| Formula | Space group | Theory | Shortest Cr–S distance [Å] | Shortest Zr–S distance [Å] |
|---|---|---|---|---|
| chromium zirconium sulfide (CrZr₂S₄) | #12 | r²SCAN | 2.46 | 2.56 |